Simulation summary

## aqueous SiH(GeH3)2-OH + H3PO4 reaction (Si–O cleavage, SiGe cluster model), adduct-free direct pathway, 1 M etchant, 3 added explicit waters
B3LYP-D4/C-PCM results
remark: this method missed its lab check
Gibbs energy rise at 25 °C (between the two points that set ωB97M-V's barrier): 65.3 kJ/mol

## breaking of the Si-O bond in a cluster model of SiO2, Si(OH)2F-OSiH3, on reaction with F⁻ in the aqueous phase, with 6 extra explicit water molecules and 1 M etchant, via an associative route
B3LYP-D4/C-PCM results
remark: this method missed its lab check
Gibbs energy rise at 25 °C (between the two points that set ωB97M-V's barrier): 54.2 kJ/mol

## aqueous SiF3-OSiH3 + HF reaction (Si–O cleavage, SiO2 cluster model), no further explicit solvent waters, etchant at 1 M, associative pathway
B3LYP-D4/C-PCM results
remark: this method missed its lab check
Gibbs energy rise at 25 °C (between the two points that set ωB97M-V's barrier): 111.4 kJ/mol

## aqueous oxidation of the Ge-Ge bond of Ge(OGeH3)(GeH3)2-GeH3 (a cluster model of germanium under its native oxide) by H2O2, one-step oxidation, [etchant] = 1 M, 3 extra explicit H2O
B3LYP-D4/C-PCM results
remark: this method missed its lab check; ωB97M-V's barriers for Ge and SiGe are far above those from measured etch rates
Gibbs energy rise at 25 °C (between the two points that set ωB97M-V's barrier): 139.9 kJ/mol

## cleavage of the Si–Si bond in the Si cluster model SiF3-SiH(SiH3)2 by aqueous F⁻, with 3 extra explicit water molecules and 1 M etchant, via an associative route
B3LYP-D4/C-PCM results
remark: this method missed its lab check
Gibbs energy rise at 25 °C (between the two points that set ωB97M-V's barrier): 76.8 kJ/mol

## Si–N bond cleavage by aqueous HF2⁻ in the silicon nitride cluster model Si(OH)3-NH2, with 4 extra explicit water molecules and 1 M etchant, via an associative route
B3LYP-D4/C-PCM results
remark: this method missed its lab check; ωB97M-V's Si-N barriers are far below those from measured etch rates
Gibbs energy rise at 25 °C (between the two points that set ωB97M-V's barrier): 18.6 kJ/mol

## the aqueous cleavage of the Si-O bond of Si(OH)2-O in the ring Si(OH)2O(SiH2O)3 (a cluster model of SiO2) by HF, 3 further explicit waters, etchant at 1 mol/L, associative path
B3LYP-D4/C-PCM results
remark: this method missed its lab check
Gibbs energy rise at 25 °C (between the two points that set ωB97M-V's barrier): 70.8 kJ/mol

## the aqueous cleavage of the Ge-Si bond of GeH(OH)2-SiH3 (a cluster model of SiGe) by F⁻ with NH4⁺, 3 further explicit waters, etchant at 1 mol/L, its parts already together, associative path
B3LYP-D4/C-PCM results
remark: this method missed its lab check; ωB97M-V's barriers for Ge and SiGe are far above those from measured etch rates
Gibbs energy rise at 25 °C (between the two points that set ωB97M-V's barrier): 155.2 kJ/mol

## the aqueous cleavage of the Al-O bond of AlCl2(H2O)-OAl(OH)2(H2O) (a cluster model of Al2O3) by F⁻, 3 further explicit waters, etchant at 1 mol/L, a path on which the metal first binds the new group
B3LYP-D4/C-PCM results
remark: this method missed its lab check; the metal has fewer neighbors than in many solids, so may react far more easily than its film; the metal may hold too few waters; ωB97M-V's barriers on metals are below measured ones; forms with a further bridge, which can be much lower, were left out
Gibbs energy rise at 25 °C (between the two points that set ωB97M-V's barrier): 37.1 kJ/mol

## the aqueous cleavage of the In-O bond of InF2(H2O)-OIn(OH)2(H2O) (a cluster model of In2O3) by H2O2 (keeping its O-O bond), 3 further explicit waters, etchant at 1 mol/L, a path on which the metal first binds the new group
B3LYP-D4/C-PCM results
remark: this method missed its lab check; a structure keeps a stray imaginary mode; the metal has fewer neighbors than in many solids, so may react far more easily than its film; the metal may hold too few waters; ωB97M-V's barriers on metals are below measured ones; forms with a further bridge, which can be much lower, were left out
Gibbs energy rise at 25 °C (between the two points that set ωB97M-V's barrier): 43.7 kJ/mol

## Ga-N bond breaking by OH⁻(aq) in GaN modeled as a GaCl2(H2O)-NHGa(OH)2(H2O) cluster, microsolvated by 3 additional H2O, c(etchant) = 1 mol/L, bond hydrolysis
B3LYP-D4/C-PCM results
remark: this method missed its lab check; the metal has fewer neighbors than in many solids, so may react far more easily than its film; the metal may hold too few waters; ωB97M-V's barriers on metals are below measured ones; forms with a further bridge, which can be much lower, were left out
Gibbs energy rise at 25 °C (between the two points that set ωB97M-V's barrier): 64.2 kJ/mol

## wet-chemical Si-Ge bond oxidation in SiGe (Si(GeH3)3-GeH3 cluster) by aqueous H2O2 containing HCl, 1 mol dm⁻³ preassociated etchant, 3 further water molecules treated explicitly, oxidation in one elementary step
B3LYP-D4/C-PCM results
remark: this method missed its lab check; ωB97M-V's barriers for Ge and SiGe are far above those from measured etch rates
Gibbs energy rise at 25 °C (between the two points that set ωB97M-V's barrier): 126.6 kJ/mol